Task: estimate the r2SCAN+rVV10 result for CaNi (R-3m).
Answer: log moment slope with log volume 6.54 and hydrostatic bulk modulus 33.5 GPa